r2SCAN predicts that C-doped InAs (F-43m, 6.25% of In sites substituted, 1.1×10²¹ cm⁻³) (periodically repeated neutral impurity, at the pure host's r2SCAN+rVV10 lattice constants, SOC not included) (remark: not checked against measurements; its carriers are neither clearly free nor bound; the conduction band edge is ill-defined) has a shift on doping of the lowest level into which the conduction band edge splits of -0.638 eV, a spectral weight of the lowest level into which the conduction band edge splits of 71 %, a shift on doping of the second-lowest level into which the conduction band edge splits of 1.461 eV and a spectral weight of the second-lowest level into which the conduction band edge splits of 25 %.
r2SCAN gives F-43m 3C-SiC with 1.56% P occupancy of the C site (7.6×10²⁰ cm⁻³) (periodic charge-neutral doping, pristine r2SCAN lattice constants, SOC not included) (remark: not checked against measurements) a shift on doping of the lowest level into which the conduction band edge splits of -0.177 eV, a spectral weight of the lowest level into which the conduction band edge splits of 33 %, a shift on doping of the second-lowest level into which the conduction band edge splits of -0.006 eV and a spectral weight of the second-lowest level into which the conduction band edge splits of 67 %.
TASK on r2SCAN geometries predicts that F-43m 3C-SiC with 1.56% Ga occupancy of the C site (7.6×10²⁰ cm⁻³) (periodic charge-neutral doping, pristine r2SCAN lattice constants, SOC not included) (remark: not checked against measurements) has a shift on doping of the lowest level into which the conduction band edge splits (minority spin) of -0.078 eV, a spectral weight of the lowest level into which the conduction band edge splits (minority spin) of 32 %, a shift on doping of the second-lowest level into which the conduction band edge splits (minority spin) of 0.064 eV and a spectral weight of the second-lowest level into which the conduction band edge splits (minority spin) of 66 %.
LAK on r2SCAN geometries predicts that c-Ge (Fd-3m) at a substitutional Al doping level of 6.8×10²⁰ cm⁻³ (atomic fraction 1.56%) (periodic neutral impurities, r2SCAN lattice of the undoped host, spin-orbit coupling neglected, conduction band minimum taken at the L point) (remark: not checked against measurements) has a shift on doping of the lowest level into which the conduction band edge splits of 0.035 eV, a spectral weight of the lowest level into which the conduction band edge splits of 84 %, a shift on doping of the second-lowest level into which the conduction band edge splits of 0.254 eV and a spectral weight of the second-lowest level into which the conduction band edge splits of 12 %.
TASK on r2SCAN geometries predicts that Ta-doped ZnO (P63mc, 2.78% of Zn sites substituted, 1.2×10²¹ cm⁻³) (periodic dopant array, charge state q = 0, cell fixed to the undoped r2SCAN lattice, local symmetry 3m, no SOC) (remark: not checked against measurements; its carriers are neither clearly free nor bound; the conduction band edge is ill-defined) has a shift on doping of the lowest level into which the conduction band edge splits of -0.976 eV, a spectral weight of the lowest level into which the conduction band edge splits of 38 %, a shift on doping of the second-lowest level into which the conduction band edge splits of 0.688 eV and a spectral weight of the second-lowest level into which the conduction band edge splits of 55 %.
LAK on r2SCAN+rVV10 geometries predicts that Br-substituted 2H-WS$_{2}$ (P63/mmc, 1% of S replaced, N_Br = 3.7×10²⁰ cm⁻³) (ordered uncharged dopants in a bulk layered crystal, r2SCAN+rVV10-optimized lattice of the undoped material, spin-orbit effects ignored) (remark: not checked against measurements; its carriers are neither clearly free nor bound; the conduction band edge is ill-defined) has a shift on doping of the lowest level into which the conduction band edge splits (majority spin) of -0.140 eV, a spectral weight of the lowest level into which the conduction band edge splits (majority spin) of 50 %, a shift on doping of the second-lowest level into which the conduction band edge splits (majority spin) of 0.033 eV and a spectral weight of the second-lowest level into which the conduction band edge splits (majority spin) of 41 %.
TASK on r2SCAN geometries predicts that the monoclinic β polymorph of Ga$_{2}$O$_{3}$ (C2/m) with Ga-site Tl doping (site fraction 4.17%, dopant density 1.6×10²¹/cm³) (neutral dopants periodically arranged on C$_{s}$ sites with 6-fold oxygen coordination, undoped lattice constants from r2SCAN, SOC omitted) (remark: not checked against measurements) has a shift on doping of the lowest level into which the conduction band edge splits of -0.273 eV, a spectral weight of the lowest level into which the conduction band edge splits of 91 %, a shift on doping of the second-lowest level into which the conduction band edge splits of 1.504 eV and a spectral weight of the second-lowest level into which the conduction band edge splits of 8 %.
LAK on r2SCAN geometries gives 4H-SiC (P63mc) with B on 6.25% of the Si sites (3.0×10²¹ cm⁻³) (periodic array of neutral dopants, site beside 4 C (hexagonal), at the undoped r2SCAN lattice, site symmetry 3m, no spin-orbit coupling) (remark: not checked against measurements; another form is close in energy, and other methods may prefer it) a shift on doping of the lowest level into which the conduction band edge splits of 0.142 eV, a spectral weight of the lowest level into which the conduction band edge splits of 70 %, a shift on doping of the second-lowest level into which the conduction band edge splits of 0.457 eV and a spectral weight of the second-lowest level into which the conduction band edge splits of 22 %.